Computed values

Within HSE06, Sr5SSe4 (I4/mmm, tetragonal) is found to have a calculated minimum vertical band gap of 3.173 eV.

Within PBEsol, Hf2S (P63/mmc) (+2.4% uniaxial strain along [11-20], other dimensions held) is found to have a near-Fermi-level density of states (DOS, window half-width ≈ 0.2 eV) of 0.433 states/eV per atom, a strain energy per atom of 6.671 meV per atom and a uniaxial stress σ (positive in tension) of 4.727 GPa.

Within LDA, cuprite (Cu2O) ([110]–[001] shear strain: +3%) (remark: without LO-TO splitting) is found to have a maximum zone-center phonon frequency (no LO-TO splitting) of 701 1/cm. Measurements on unstrained Cu2O (Pn-3m) find a highest zone-centre phonon of 79 meV (Γ4- (Γ15-) mode).

Within r²SCAN, K6Hg3O (C2/m, monoclinic) (under 2 GPa) is found to have a length of lattice vector a of 14.00 Å, a lattice parameter b of 7.247 Å, a unit cell dimension c of 6.167 Å, a density of 4.532 g/cm³, an average nearest-neighbor distance of 2.630 Å and a minimum distance from Hg to its nearest neighbors of 2.793 Å.

Y3Ir2Pd (P4/mmm, tetragonal) was studied in HSE06, where its calculated band gap equals 0.0 eV.

Within PBEsol, C15 ZrCo2 (+0.8% uniaxial strain parallel to [001]) is found to have a near-Fermi-level density of states (DOS, window half-width ≈ 0.2 eV) of 1.240 states/eV per atom, an orientationally averaged unscreened plasma frequency of 3.864 eV, a Drude plasma frequency for light polarized in the basal plane of 3.856 eV, an ωp ∥ c of 3.879 eV, a direction-averaged ρλ of 8.323 10⁻¹⁶ Ω m² and an ab-plane ρ × λ of 8.365 10⁻¹⁶ Ω m².

Ag2SiSTe2 (Cmc2_1, orthorhombic) was studied in r²SCAN, where its harmonic average of the effective mass of holes over crystal directions equals 0.693 m0.

Within G0W0+BSE, GaSe (P63/mmc) (on the lattice of GaS) is found to have a refractive index n at 589 nm with electron-hole interaction of 3.098. In experiments on unstrained GaSe (phase not stated), the refractive index is 2.75 (single crystal, at 1547 nm).

Y2SSe2 (Immm, orthorhombic) ((100) biaxial strain, ε = +3%) was studied in WC, where its calculated band gap equals 0.9 eV.

Within HSE06, stannite Cu2MnSnS4 ((110) biaxial strain, ε = +1.5%) is found to have an atomic volume of 21 Å3/atom.

MgGa2O4 (Cmcm) was studied in LDA, where its effective mass of electrons equals 0.26 m0.

SbB3O6 (C2, monoclinic) was studied in LDA, where its effective mass of electrons equals 0.81 m0.

LuSH (P-6m2) (on the lattice of YSH) was studied in r²SCAN, where its calculated minimum vertical band gap equals 2.523 eV.

Within PBEsol, wurtzite ZnS (P63mc) (-2.4% uniaxial strain along [11-20]) is found to have a strain energy per atom of 3.490 meV per atom and a uniaxial stress σ (positive in tension) of -2.326 GPa.

BaCdOSe (P6_3mc, hexagonal) was studied in LDA, where its atomic volume equals 24 Å3/atom.

Within BLYP, Mg2ZrCu (I4/mmm, tetragonal) is found to have an atomic volume of 20 Å3/atom.